DFT results

| Crystal | Symmetry | Method | Enthalpy of formation [eV/atom] |
|---|---|---|---|
| MgNi3Ge2 | P6mm | PBEsol | -0.36 |
| GaTh3N5 (gallium thorium nitride) | P4/ncc | r2SCANh | -1.55 |